First-principles data

Within PBE+U, Mn2Li3F7 [C2/c] is found to have a formation energy of -3.04 eV/atom.
Within PBE, NbTiO4 [Cmmm] is found to have a volume of 11.4 Å³/atom.